Calculated properties

## monoclinic BiPTa2O4Te4 (Cm)
DFT-PBEsol results
average Te-site bond length (first coordination sphere): 2.705 angstrom

## monoclinic ScRh6C2Te2 (Pm)
DFT-PBEsol results
average Te-site bond length (first coordination sphere): 2.640 angstrom